DFT results

DFT (r2SCAN) predicts that SrGaAsO (space group P63mc) has a magnetic moment of 0.00 Bohr magnetons per atom. hybrid DFT (HSE06) predicts that LiMnVO4 (space group Cmcm) has a magnetic moment of 0.00 Bohr magnetons per atom. DFT (r2SCAN) predicts that Bi15Mg32CrO72 (space group P3) (remark: the magnetic order is undecided) has a magnetic moment of 0.01 Bohr magnetons per atom. hybrid DFT (HSE06) predicts that Ge2 O5 Rb2 (space group C2/c) has a magnetic moment of 0.00 Bohr magnetons per atom. DFT (r2SCAN) predicts that Au3 La3 Sb4 (space group I-43d) has a magnetic moment of 0.00 Bohr magnetons per atom. DFT (r2SCAN) gives Nd1 Pt1 (space group Pnma) (remark: 4f moments left out) a magnetic moment of 0.00 Bohr magnetons per atom. HSE06+D3 gives wurtzite-derived Mg2SbN3 (space group Cmc21) a magnetic moment of 0.00 Bohr magnetons per atom. r²SCAN+rVV10 gives zircon-type LaVO4 a magnetic moment of 0.00 Bohr magnetons per atom.